With ωB97M-V//ωB97X-D3(BJ), we obtain for the product complex of the gas-phase ligand exchange SiHCl3 + Al(N(CH3)2)3 → SiCl3N(CH3)2 + AlH(N(CH3)2)2 (singlet) (remark: not checked against measurements) an enthalpy at 298 K relative to the separated reactants of -62.0 kJ/mol.